Computed values

AlB2-type MgB2 in P6/mmm, hexagonal, Bi on the Mg site (Bi_Mg), 12.5% Bi substitution / DFT-HSE06 / density of states within about 0.4 eV of the Fermi level 0.172 states/eV per atom
AuCu3Zn4 in P4/mmm, tetragonal / AM05 / density of states within about 0.4 eV of the Fermi level 0.251 states/eV per atom
HfNb2C2 in C2/m / r²SCAN+rVV10+SOC / density of states within about 0.4 eV of the Fermi level 0.312 states/eV per atom
Cs2NbClI5 in I4mm / DFT-HSE06 / density of states within about 0.4 eV of the Fermi level 0.337 states/eV per atom